Task: estimate the GGA-PBEsol result for a Cd dopant on an Au site (Cd$_\text{Au}$) in Y$_4$AuCu$_2$Zn (space group R$\bar{3}$m) (substitution level 1/4).
Answer: energy of substitution 1.2 eV

Task: estimate the PET-OMat-S (machine-learned potential) result for VNi (space group P4/nmm).
Answer: volume 12 A^3/atom